{"compound": "zinc-blende GaAs", "space_group": "F-43m", "system": "W on Ga's site, charge +1, spin 1, about Td symmetry, nucleus: As with 4 Ga at 2.45 to 2.46 Å, 6.18 Å from the atom with the most spin, mean of 12 alike", "method": "r2SCAN on HSE06 geometries", "quadrupole coupling eQVzz/h of ⁷⁵As [MHz]": 11.9, "net spin on the atom (in its Voronoi cell) [electrons]": 0.003}